DFT results

compound	system	functional	remark	result
Mo(110) + 0.9 F nm⁻² (terrace)	etch step *MoF2 + *F → MoF3(g) (the Mo is an adatom, and takes F from the terrace), surface area of 1.12 nm² per cell	r²SCAN+rVV10	not checked against measurements; the open-shell product is less sure	reaction energy (to the separated products) 4.75 eV; desorption energy of the gaseous product (from its lowest adsorbed form found) 4.25 eV
hydroxylated α-Al2O3 substrate, (0001) face, bridging OH site density 15.3 nm⁻²	reaction O-AlMe2* + O3 → O-AlMe(OOOMe)* (oxidant's insertion; following O-H* + AlMe3 → O-AlMe2* + CH4; the grafted Al is bonded to one O and one OH of the surface), A = 1.37 nm² per surface cell	ωB97M-V//r²SCAN+rVV10	not checked against measurements	reaction energy (from the separated reactants to the product) -3.76 eV; reaction energy (from the separated reactants to the product, at the best site found) -4.05 eV
SiCl3I* dissociation to SiCl2I* + Cl* on Si-terminated RhSi(011), a MnP-type structure indexed with b < a < c	-	r²SCAN+rVV10//rev-vdW-DF2	not checked against measurements	reaction energy (each species adsorbed separately) -1.55 eV
the reaction ScI* → Sc* + I* on Al/Sc-terminated Al3Sc(111)	-	optB88-vdW//rev-vdW-DF2	this method puts whole depositions too far uphill	reaction energy (each species adsorbed separately) 0.87 eV
bare cubic TaN(100), distorted	reaction MoO2Cl2 → MoOCl2* + O*, 1.54 nm² cell	optB88-vdW//r²SCAN+rVV10	not checked against measurements; a structure isn't fully relaxed; its electronic state is in doubt; other bonds change too; the ideal slab's distortion is peculiar to this cell; the product is barely a minimum	reaction energy (from the separated reactants to the adsorbed products) -4.85 eV
the reaction CCHCHCHCO* → CHCHCHC* + CO* on Ni(111)	-	rev-vdW-DF2	not checked against measurements	reaction energy (each species adsorbed separately) -0.65 eV
dissociation step *CH3C(CH)CH2 → *CH3CCH + *CH2 on the (111) facet of Cu	-	r²SCAN+rVV10//rev-vdW-DF2	not checked against measurements	reaction energy (each species adsorbed separately) 0.94 eV
cyclo[C(C(C)(CH3))CHCHC(CH2)CHCH]_ad + O_ad → cyclo[C(C(C)(CH2))CHCHC(CH2)CHCH]_ad + OH_ad on the (0001) surface of Ru	-	RPBE//rev-vdW-DF2	not checked against measurements	reaction energy (each species adsorbed separately) 0.91 eV